Simulation summary

1. Mo(110)/a-Al2O3/Mo(110) MIM structure with 6.2 added oxygen atoms per nm², Mo atom (bonded to 1 O at 2.47 Å, 1 Cl at 2.48 Å and 9 Mo at 2.53 to 3.23 Å; bonded to the added Cl; in the electrode's outer plane) at interstitial Cl (2.2 Å into the amorphous Al2O3 from the electrode's outer plane) in a stack: r2SCAN ΔSCF (remark: atoms' shifts narrowly missed their lab check; one small model of the interface; the stack has a lower, rebuilt form; includes a wider rearrangement of the stack) Mo 3d5/2 core-electron binding energy (CEBE) from the Fermi level, with one-line calibration to experiment 227.90 eV, Mo 3d CLS vs. the average BE in the defect-free electrode interior -0.17 eV
2. clean Mo(110), surface Mo atom (bonded to 10 Mo, and to Cl and W of the adsorbate; 0.1 Å above the adsorbate-free surface's top heavy atom) beside intact adsorbed WOCl4, 0.89 nm⁻² coverage: PBEsol ΔSCF on r2SCAN+rVV10 geometries (remark: its lab check passed, but had no case like this; partly dissociated, with a bond stretched by over 18%; at best metastable, as a reacted form is lower) Mo 3d5/2 core-level binding energy (CLBE, Fermi-level reference, aligned to one measured peak) 227.69 eV, XPS chemical shift of Mo 3d5/2 from the substrate component -0.21 eV
3. Si(100)-(2×1):Br with Br–Si–Si–Br dimers, Mo atom (in Cl2MoO2; bonded to 2 O and 2 Cl, and to Br of the surface) of reacted MoO2Cl2 (turned into BrCl2MoO2 (with Br from the slab, on Si)), 0.85 nm⁻² coverage: PBEsol ΔSCF on r2SCAN+rVV10 geometries (remark: its lab check passed, but had no case like this; its calibration, in a metal, may not carry over; other products may be lower; less sure, as electrons probably drifted into a level that the hole pulls down; functionals disagree widely; less sure for a transition metal in a compound) Mo 3d5/2 binding energy (referenced to the vacuum level of the adsorbate-free surface, calibrated to one measured line) 236.19 eV